Within HSE, GaGeTe in R-3m (carriers: both) is found to have a HSE06 electron effective mass along the lightest direction of 0.21 m₀, an effective mass m* of electrons along the axis of largest mass from the HSE06 hybrid functional of 0.24 m₀, an assured m*_DOS,e (HSE06) of 0.13 m₀, a HSE06 conduction-band complexity factor of 6.6, an assured Fermi surface complexity factor for electrons from HSE06 of 1.2 and a smallest HSE06 direct gap between the first and second conduction bands near the band edge of 0.56 eV.
Within HSE, orthorhombic HfSn₂S₄ in Pnma, no. 62 (carriers: electrons) is found to have a HSE06 electron effective mass along the lightest direction of 0.24 m₀, an effective mass m* of electrons along the axis of largest mass from the HSE06 hybrid functional of 11.89 m₀, an assured m*_DOS,e (HSE06) of 2.47 m₀, a HSE06 conduction-band complexity factor of 6.9, an assured Fermi surface complexity factor for electrons from HSE06 of 6.9 and a smallest HSE06 direct gap between the first and second conduction bands near the band edge of 0.00 eV.
hexagonal molybdenum diselenide in P6₃mc, no. 186 (carriers: electrons) was studied in HSE, where its HSE06 electron effective mass along the lightest direction equals 0.57 m₀, its effective mass m* of electrons along the axis of largest mass from the HSE06 hybrid functional equals 0.63 m₀, its assured m*_DOS,e (HSE06) equals 1.89 m₀, its HSE06 conduction-band complexity factor equals 5.6, its assured Fermi surface complexity factor for electrons from HSE06 equals 5.5 and its smallest HSE06 direct gap between the first and second conduction bands near the band edge equals 0.02 eV.
rhombohedral Ga₃AlO₆ in R-3, no. 148 (carriers: electrons) was studied in HSE, where its HSE06 electron effective mass along the lightest direction equals 0.30 m₀, its effective mass m* of electrons along the axis of largest mass from the HSE06 hybrid functional equals 0.31 m₀, its assured m*_DOS,e (HSE06) equals 0.30 m₀, its HSE06 conduction-band complexity factor equals 1, its assured Fermi surface complexity factor for electrons from HSE06 equals 1 and its smallest HSE06 direct gap between the first and second conduction bands near the band edge equals 2.55 eV.
Within HSE, monoclinic ScSbTe₂I₂ in C2/m, no. 12 (carriers: electrons) is found to have a HSE06 electron effective mass along the lightest direction of 0.21 m₀, an effective mass m* of electrons along the axis of largest mass from the HSE06 hybrid functional of 9.21 m₀, an assured m*_DOS,e (HSE06) of 1.06 m₀, a HSE06 conduction-band complexity factor of 3, an assured Fermi surface complexity factor for electrons from HSE06 of 3 and a smallest HSE06 direct gap between the first and second conduction bands near the band edge of 0.32 eV.
monoclinic InAsSe₃ in C2/m, no. 12 (carriers: electrons) was studied in HSE, where its HSE06 electron effective mass along the lightest direction equals 0.12 m₀, its effective mass m* of electrons along the axis of largest mass from the HSE06 hybrid functional equals 0.91 m₀, its assured m*_DOS,e (HSE06) equals 0.36 m₀, its HSE06 conduction-band complexity factor equals 1.7, its assured Fermi surface complexity factor for electrons from HSE06 equals 1.4 and its smallest HSE06 direct gap between the first and second conduction bands near the band edge equals 0.26 eV.
Within HSE, orthorhombic Ba₂ZnP₂ in Ibam, no. 72 (carriers: both) is found to have a HSE06 electron effective mass along the lightest direction of 0.29 m₀, an effective mass m* of electrons along the axis of largest mass from the HSE06 hybrid functional of 0.94 m₀, an electron density-of-states effective mass (HSE06) of 0.56 m₀, an assured m*_DOS,e (HSE06) of 0.56 m₀, a HSE06 conduction-band complexity factor of 1.1 and an assured Fermi surface complexity factor for electrons from HSE06 of 1.1.
Within HSE, tetragonal Ba₃Mg₄Cd₂As₆ in I4/mmm, no. 139 (carriers: both) is found to have a HSE06 electron effective mass along the lightest direction of 0.24 m₀, an effective mass m* of electrons along the axis of largest mass from the HSE06 hybrid functional of 14.9 m₀, an assured m*_DOS,e (HSE06) of 0.52 m₀, a HSE06 conduction-band complexity factor of 1.8, an assured Fermi surface complexity factor for electrons from HSE06 of 1.8 and a smallest HSE06 direct gap between the first and second conduction bands near the band edge of 0.10 eV.
Within HSE, trigonal LiCu₂Si₃P₃S₃ in P31m, no. 157 (carriers: electrons) is found to have a HSE06 electron effective mass along the lightest direction of 0.23 m₀, an effective mass m* of electrons along the axis of largest mass from the HSE06 hybrid functional of 2.41 m₀, an assured m*_DOS,e (HSE06) of 2.12 m₀, a HSE06 conduction-band complexity factor of 16.2, an assured Fermi surface complexity factor for electrons from HSE06 of 16.2 and a smallest HSE06 direct gap between the first and second conduction bands near the band edge of 0.40 eV.
Within HSE, trigonal Cu₂ZnGaSi₂P₃S₃ in P3₁, no. 144 (carriers: electrons) is found to have a HSE06 electron effective mass along the lightest direction of 0.24 m₀, an effective mass m* of electrons along the axis of largest mass from the HSE06 hybrid functional of 1.90 m₀, an assured m*_DOS,e (HSE06) of 1.93 m₀, a HSE06 conduction-band complexity factor of 13.3, an assured Fermi surface complexity factor for electrons from HSE06 of 13.3 and a smallest HSE06 direct gap between the first and second conduction bands near the band edge of 0.01 eV.
monoclinic germanium selenide in P2₁/m, no. 11 (carriers: electrons) was studied in HSE, where its HSE06 electron effective mass along the lightest direction equals 0.08 m₀, its effective mass m* of electrons along the axis of largest mass from the HSE06 hybrid functional equals 1.67 m₀, its assured m*_DOS,e (HSE06) equals 0.23 m₀, its HSE06 conduction-band complexity factor equals 2, its assured Fermi surface complexity factor for electrons from HSE06 equals 2 and its smallest HSE06 direct gap between the first and second conduction bands near the band edge equals 0.00 eV.
Within HSE, orthorhombic antimony telluroiodide in Pnma, no. 62 (carriers: electrons) is found to have a HSE06 electron effective mass along the lightest direction of 0.24 m₀, an effective mass m* of electrons along the axis of largest mass from the HSE06 hybrid functional of 0.95 m₀, an assured m*_DOS,e (HSE06) of 0.70 m₀, a HSE06 conduction-band complexity factor of 4.3, an assured Fermi surface complexity factor for electrons from HSE06 of 1.4 and a smallest HSE06 direct gap between the first and second conduction bands near the band edge of 0.00 eV.
LuCuCdZnTe4 in R3m (carriers: electrons) was studied in HSE, where its HSE06 electron effective mass along the lightest direction equals 0.33 m₀, its effective mass m* of electrons along the axis of largest mass from the HSE06 hybrid functional equals 5.14 m₀, its assured m*_DOS,e (HSE06) equals 1.83 m₀, its HSE06 conduction-band complexity factor equals 7.3, its assured Fermi surface complexity factor for electrons from HSE06 equals 7.3 and its smallest HSE06 direct gap between the first and second conduction bands near the band edge equals 1.18 eV.
Within HSE, orthorhombic SrHfSnS₄ in Pnma, no. 62 (carriers: electrons) is found to have a HSE06 electron effective mass along the lightest direction of 0.24 m₀, an effective mass m* of electrons along the axis of largest mass from the HSE06 hybrid functional of 3.61 m₀, an assured m*_DOS,e (HSE06) of 1.24 m₀, a HSE06 conduction-band complexity factor of 2.9, an assured Fermi surface complexity factor for electrons from HSE06 of 2.9 and a smallest HSE06 direct gap between the first and second conduction bands near the band edge of 0.00 eV.
PtGeS in Pca21 (carriers: electrons) was studied in HSE, where its HSE06 electron effective mass along the lightest direction equals 0.22 m₀, its effective mass m* of electrons along the axis of largest mass from the HSE06 hybrid functional equals 0.34 m₀, its assured m*_DOS,e (HSE06) equals 0.45 m₀, its HSE06 conduction-band complexity factor equals 2.2, its assured Fermi surface complexity factor for electrons from HSE06 equals 2.2 and its smallest HSE06 direct gap between the first and second conduction bands near the band edge equals 0.23 eV.
Within HSE, InGaF6 in Pn-3 (carriers: electrons) is found to have a HSE06 electron effective mass along the lightest direction of 0.51 m₀, an effective mass m* of electrons along the axis of largest mass from the HSE06 hybrid functional of 0.51 m₀, an electron density-of-states effective mass (HSE06) of 0.50 m₀, an assured m*_DOS,e (HSE06) of 0.50 m₀, a HSE06 conduction-band complexity factor of 1 and an assured Fermi surface complexity factor for electrons from HSE06 of 1.
Within HSE, Sr4Sb2Se in Cc (carriers: both) is found to have a HSE06 electron effective mass along the lightest direction of 0.27 m₀, an effective mass m* of electrons along the axis of largest mass from the HSE06 hybrid functional of 0.73 m₀, an assured m*_DOS,e (HSE06) of 0.31 m₀, a HSE06 conduction-band complexity factor of 0.9, an assured Fermi surface complexity factor for electrons from HSE06 of 0.9 and a smallest HSE06 direct gap between the first and second conduction bands near the band edge of 0.13 eV.
Within HSE, monoclinic In₄O₅(NO₃)₂ in C2/c, no. 15 (carriers: electrons) is found to have a HSE06 electron effective mass along the lightest direction of 0.36 m₀, an effective mass m* of electrons along the axis of largest mass from the HSE06 hybrid functional of 1.19 m₀, an electron density-of-states effective mass (HSE06) of 0.51 m₀, an assured m*_DOS,e (HSE06) of 0.51 m₀, a HSE06 conduction-band complexity factor of 1.1 and an assured Fermi surface complexity factor for electrons from HSE06 of 1.1.